Calculated properties

Crystal  Symmetry  Method  Highest polar longitudinal frequency [cm-1]
In₂GeS₄  Pnma  r2SCAN  342
alpha-Zn₃(BO₃)(PO₄)  -  r2SCAN  1329